| crystal | space group | case | method | remark | result |
|---|---|---|---|---|---|
| A15 Fe | Pm-3n | (001) surface, 11.6 Å film | BEEF-vdW | - | magnetic moment 2.57 μB per atom |
| CoPd3 | P4/mmm | Ag substituting for Pd (next to 12 Pd), 1 in 24 | HSE06 | doubtful | net spin moment of the cell 24.82 μB |